Computed values

SiO2 (silicon(IV) oxide) (No. 180) by LDA → total energy with respect to the P41212 structure 4.85 meV/atom